Relaxed structures from a DFT study of the reaction O-H* + Al(iPr)3 → O-Al(iPr)2* + C3H8 (first ligand exchange) on hydroxylated α-Al2O3(0001), with 15.3 bridging OH per nm²

They can include metastable forms, forms that only their symmetry keeps from distorting, and reference structures, such as a clean host or a free molecule. Many lattices were held, and may come from another functional. Learned potentials proposed many of the starting structures, and made any amorphous part.

A slab (50 Al, 6 C, 34 H and 84 O atoms), relaxed in r2SCAN+rVV10 with the first 35 atoms held:
174
Lattice="12.5758 0 0 -6.2879 10.891 0 0 0 25" pbc="T T F"
Al 0.001 0 6
Al 8.085 1.556 6
Al 3.594 3.112 6
Al -0.897 4.668 6
Al 7.187 6.224 6
Al 2.696 7.78 6
Al -1.796 9.335 6
O 11.002 0.59 6.137
O 1.299 1.069 6.137
O 3.871 1.453 6.137
O 6.511 2.146 6.137
O 9.383 2.625 6.137
O -0.621 3.009 6.137
O 2.019 3.702 6.137
O 4.892 4.181 6.137
O 7.464 4.565 6.137
O -2.472 5.258 6.137
O 0.401 5.737 6.137
O 2.972 6.121 6.137
O 5.612 6.814 6.137
O -4.091 7.293 6.137
O -1.519 7.677 6.137
O 1.121 8.369 6.137
O 3.994 8.848 6.137
O 6.565 9.233 6.137
O -3.37 9.925 6.137
O -0.498 10.404 6.137
O 2.074 10.788 6.137
Al 5.39 1.038 7.002
Al 0.899 2.594 7.002
Al 8.984 4.149 7.002
Al 4.492 5.705 7.002
Al 0.001 7.261 7.002
Al -4.49 8.817 7.002
Al 3.594 10.373 7.002
Al 2.695 0.517 7.279
Al 10.778 2.073 7.28
Al 6.291 3.63 7.276
Al 1.797 5.191 7.278
Al -2.694 6.743 7.279
Al 5.39 8.298 7.278
Al 0.899 9.854 7.28
O 4.272 0.069 8.282
O 6.785 0.559 8.277
O 9.598 0.932 8.278
O -0.217 1.627 8.286
O 2.293 2.118 8.281
O 5.105 2.486 8.275
O 7.872 3.175 8.279
O 10.387 3.664 8.281
O 0.611 4.042 8.281
O 3.375 4.733 8.274
O 5.892 5.225 8.271
O 8.704 5.596 8.275
O -1.111 6.29 8.281
O 1.397 6.783 8.28
O 4.213 7.158 8.27
O 6.973 7.845 8.277
O -3.095 8.34 8.273
O -0.285 8.714 8.274
O 2.48 9.405 8.277
O 4.991 9.895 8.275
O -4.777 10.269 8.277
Al 3.596 3.115 9.136
Al -0.899 4.669 9.149
Al 7.193 6.22 9.148
Al 6.284 10.889 9.15
Al 8.085 1.55 9.154
Al 2.702 7.788 9.161
Al -1.797 9.332 9.151
Al 5.384 1.037 9.609
Al 0.895 2.593 9.606
Al 8.982 4.14 9.608
Al 4.504 5.71 9.594
Al 0.001 7.27 9.61
Al -4.498 8.814 9.605
Al 3.586 10.37 9.613
O 4.707 4.069 10.441
O 2.991 6.363 10.423
O -1.528 7.905 10.447
O 8.356 0.124 10.462
O 11.182 0.476 10.468
O 1.099 0.961 10.466
O 3.847 1.685 10.461
O 6.692 2.033 10.461
O 9.202 2.516 10.471
O -0.594 3.228 10.512
O 2.176 3.609 10.478
O 7.464 4.783 10.456
O -2.28 5.129 10.451
O 0.223 5.614 10.472
O 5.807 6.694 10.453
O 8.3 7.182 10.454
O 1.307 8.265 10.456
O 3.802 8.745 10.468
O 6.555 9.448 10.457
O -3.194 9.814 10.459
O -0.695 10.302 10.465
Al 1.846 5.271 11.329
Al 2.676 0.514 11.371
Al 10.782 2.064 11.406
Al 6.29 3.625 11.383
Al -2.698 6.738 11.363
Al 5.38 8.277 11.387
Al 0.896 9.853 11.39
Al 8.061 1.572 11.725
Al 3.579 3.137 11.687
Al -0.909 4.678 11.719
Al 7.168 6.234 11.717
Al -1.83 9.369 11.724
Al 6.241 10.864 11.716
Al 2.653 7.792 11.766
O 3.17 4.653 12.55
O -1.319 6.22 12.545
H -0.608 6.887 12.547
O 4.227 7.305 12.534
O -0.285 8.884 12.544
O 4.032 0.016 12.611
O 6.923 0.448 12.595
H 4.791 0.626 12.648
O 9.605 1.104 12.572
O 2.355 2.073 12.595
O 5.095 2.65 12.555
O 7.654 3.094 12.621
O -2.015 3.552 12.618
H 8.398 3.721 12.649
O 6.036 5.103 12.594
H 3.89 5.303 12.631
O 8.714 5.758 12.552
O 1.594 6.638 12.6
O 6.767 7.754 12.615
O -2.948 8.223 12.598
H 7.529 8.36 12.636
O 2.258 9.328 12.632
O 5.122 9.749 12.602
O -4.773 10.447 12.55
O -0.434 1.487 12.651
H 0.423 1.936 12.654
H 3.017 9.936 12.66
O 0.602 4.386 12.866
H 1.065 3.535 12.97
H 7.26 0.163 13.448
H 6.405 4.828 13.439
H -2.578 7.95 13.444
H 5.473 9.462 13.45
H 9.759 1.337 13.489
H 2.7 1.815 13.457
H 5.265 2.887 13.468
H -1.654 3.303 13.473
H 8.89 6.004 13.462
H 4.392 7.418 13.471
H -0.076 8.986 13.474
H -4.57 10.592 13.474
Al 1.215 5.772 14.086
H -0.834 7.324 14.546
H 3.453 3.306 14.682
H 4.422 5.66 14.742
C -0.152 6.754 15.189
H -1.639 5.164 15.353
H 1.902 2.928 15.454
C 2.796 3.564 15.52
C 2.463 5.055 15.487
H 1.135 8.501 15.539
C 3.764 5.861 15.597
H 3.583 6.944 15.632
C -1.026 5.799 16.006
C 0.541 7.771 16.107
H 3.324 3.278 16.442
H 1.897 5.259 16.41
H 4.335 5.607 16.503
H -0.424 5.134 16.638
H -1.714 6.33 16.684
H -0.18 8.337 16.716
H 1.229 7.288 16.81

A slab (50 Al, 6 C, 34 H and 84 O atoms), relaxed in r2SCAN+rVV10 with the first 35 atoms held:
174
Lattice="12.5758 0 0 -6.2879 10.891 0 0 0 25" pbc="T T F"
Al 0.001 0 6
Al 8.085 1.556 6
Al 3.594 3.112 6
Al -0.897 4.668 6
Al 7.187 6.224 6
Al 2.696 7.78 6
Al -1.796 9.335 6
O 11.002 0.59 6.137
O 1.299 1.069 6.137
O 3.871 1.453 6.137
O 6.511 2.146 6.137
O 9.383 2.625 6.137
O -0.621 3.009 6.137
O 2.019 3.702 6.137
O 4.892 4.181 6.137
O 7.464 4.565 6.137
O -2.472 5.258 6.137
O 0.401 5.737 6.137
O 2.972 6.121 6.137
O 5.612 6.814 6.137
O -4.091 7.293 6.137
O -1.519 7.677 6.137
O 1.121 8.369 6.137
O 3.994 8.848 6.137
O 6.565 9.233 6.137
O -3.37 9.925 6.137
O -0.498 10.404 6.137
O 2.074 10.789 6.137
Al 5.391 1.038 7.002
Al 0.899 2.594 7.002
Al 8.984 4.149 7.002
Al 4.492 5.705 7.002
Al 0.001 7.261 7.002
Al -4.491 8.817 7.002
Al 3.594 10.373 7.002
Al 2.695 0.519 7.281
Al 10.78 2.073 7.278
Al 6.29 3.63 7.278
Al 1.799 5.189 7.278
Al -2.695 6.743 7.275
Al 5.39 8.299 7.279
Al 0.901 9.854 7.278
O 4.276 0.07 8.282
O 6.787 0.557 8.275
O 9.6 0.929 8.276
O -0.212 1.622 8.275
O 2.298 2.122 8.289
O 5.11 2.49 8.284
O 7.869 3.175 8.278
O 10.377 3.67 8.268
O 0.622 4.045 8.282
O 3.381 4.729 8.283
O 5.889 5.221 8.278
O 8.698 5.598 8.273
O -1.12 6.291 8.268
O 1.399 6.784 8.275
O 4.208 7.151 8.277
O 6.973 7.847 8.276
O -3.093 8.341 8.275
O -0.284 8.712 8.278
O 2.476 9.399 8.277
O 4.993 9.893 8.273
O -4.772 10.27 8.277
Al 0.002 0.001 9.148
Al 8.089 1.548 9.15
Al -0.907 4.666 9.133
Al 7.19 6.223 9.146
Al 3.603 3.111 9.159
Al 2.698 7.781 9.162
Al -1.799 9.337 9.153
Al 5.392 1.032 9.611
Al 0.9 2.599 9.613
Al 8.977 4.143 9.604
Al 4.497 5.705 9.604
Al -0.013 7.275 9.593
Al -4.49 8.818 9.607
Al 3.592 10.363 9.609
O -0.638 3.229 10.433
O 0.181 5.641 10.425
O 5.81 6.698 10.447
O 8.362 0.111 10.459
O 11.191 0.473 10.457
O 1.119 0.973 10.468
O 3.87 1.683 10.466
O 6.702 2.026 10.46
O 9.196 2.512 10.459
O 2.227 3.616 10.499
O 4.703 4.084 10.498
O 7.463 4.785 10.459
O -2.298 5.142 10.456
O 2.969 6.319 10.455
O 8.304 7.186 10.457
O -1.526 7.902 10.455
O 1.305 8.231 10.473
O 3.8 8.732 10.451
O 6.569 9.462 10.453
O -3.183 9.815 10.465
O -0.678 10.292 10.465
Al 1.726 5.23 11.308
Al 2.701 0.515 11.391
Al 10.781 2.064 11.379
Al 6.311 3.616 11.379
Al -2.69 6.74 11.384
Al 5.391 8.301 11.364
Al 0.914 9.833 11.388
Al 12.557 0.018 11.72
Al 8.069 1.56 11.72
Al 3.59 3.122 11.742
Al -0.94 4.674 11.696
Al 7.171 6.249 11.709
Al -1.809 9.35 11.722
Al 2.658 7.736 11.762
O 5.146 2.628 12.549
O 0.631 4.185 12.456
O 4.267 7.315 12.501
O 6.949 0.423 12.606
H 4.834 0.591 12.642
O 9.612 1.091 12.556
O -0.422 1.543 12.614
O 2.462 2.01 12.626
H 0.329 2.162 12.62
O 7.67 3.09 12.619
O -2.045 3.547 12.599
H 8.432 3.696 12.646
O 6.045 5.107 12.603
O 8.707 5.765 12.56
O -1.313 6.194 12.609
H -0.554 6.803 12.648
O 6.772 7.769 12.607
O -2.936 8.217 12.603
H 7.529 8.38 12.639
O -0.265 8.853 12.557
O 2.273 9.287 12.624
O 5.139 9.778 12.593
H 3.045 9.88 12.649
O -4.763 10.443 12.563
O -2.213 10.872 12.622
H 4.242 5.122 12.687
O 1.674 6.522 12.677
O 3.388 4.64 12.845
H 7.339 0.138 13.438
H -1.666 3.276 13.44
H 0.748 4.315 13.407
H 6.43 4.825 13.439
H 4.443 7.526 13.419
H -2.558 7.94 13.442
H 5.499 9.483 13.435
H 9.792 1.321 13.468
H 2.839 1.716 13.461
H 5.345 2.813 13.468
H 8.871 6.018 13.469
H -0.078 9.071 13.471
H -4.604 10.678 13.478
Al 2.436 5.712 14.077
H 1.275 3.386 14.63
H 3.393 7.968 14.736
H 5.493 6.573 14.86
C 1.514 4.292 15.213
H -0.564 4.994 15.265
C 3.374 7.018 15.297
H 3.486 3.439 15.679
C 4.814 6.685 15.714
C 0.232 4.687 15.956
C 2.583 3.787 16.199
H 4.858 5.749 16.283
H 1.521 7.659 16.291
H 5.242 7.465 16.362
C 2.544 7.357 16.544
H -0.16 3.861 16.568
H 0.4 5.529 16.634
H 2.21 2.944 16.799
H 2.9 4.56 16.903
H 2.997 8.185 17.108
H 2.467 6.514 17.236
